Within r2SCAN+rVV10 with HSE06 band edges, Cu (111)/Nd2O3 (0001) (remark: this method failed a lab check: a barrier's change between two metals on one substrate; 4f levels left out) is found to have an electron barrier of 1.82 eV and a hole barrier of 3.45 eV. Within r2SCAN+rVV10 with HSE06 band edges, the Y (10-10)/1L-SnS2 contact (remark: the sheet didn't stay whole; this method failed a lab check: a barrier's change between two contacts, against spectra) is found to have an electron barrier of 0.118 eV and a hole barrier of 2.35 eV. Within r2SCAN+rVV10 with HSE06 band edges, ZrGe2 (001)/AgAlTe2 (110), coincidence cell 3 (remark: this method failed a lab check: a barrier's change between two metals on one substrate) is found to have an electron barrier of 1.09 eV and a hole barrier of 0.872 eV. Within r2SCAN+rVV10 with HSE06 band edges, the Rh (110)/1L-InSe contact (remark: the sheet didn't stay whole; this method failed a lab check: a barrier's change between two contacts, against spectra) is found to have an electron barrier of 0.783 eV and a hole barrier of 1.63 eV. monolayer antimonene on TiC(100) was studied in r2SCAN+rVV10 with HSE06 band edges (remark: this method failed a lab check: a barrier's change between two contacts, against spectra), where its electron barrier equals 0.840 eV and its hole barrier equals 0.629 eV. Within r2SCAN+rVV10 with HSE06 band edges, Re (0001)/CuGaS2 (103) (remark: this method failed a lab check: a barrier's change between two metals on one substrate) is found to have an electron barrier of 0.914 eV and a hole barrier of 1.27 eV. Within r2SCAN with hybrid band edges, a-MgZrO3 in contact with 4H-SiC (remark: a learned potential made the glass; this method failed a lab check: barrier for electrons) is found to have an electron barrier of 0.453 eV. Within r2SCAN+rVV10 with HSE06 band edges, Ag (111)/Sr4As2O (101), coincidence cell 3 (remark: this method failed a lab check: a barrier's change between two metals on one substrate) is found to have an electron barrier of 0.814 eV and a hole barrier of 0.934 eV.